Formula, System, Functional, Remark, Lattice parameter in the armchair direction [Å], Lattice period along the zigzag axis [Å], Geometric thickness (between the outermost planes of atomic centers) [Å], Armchair-axis polar displacement δ of the metal atoms [Å], in-plane dipole moment per unit area (2D polarization) [pC/m], Electrostatic potential step ΔV (upper minus lower vacuum) [V]
"SnS-type monolayer of Sn2STe (Sn and S above, Sn and Te below)", structure relaxed starting from a polar configuration, PBEsol, not checked against measurements, 4.496, 4.247, 2.87, 0.316, 250, 0.042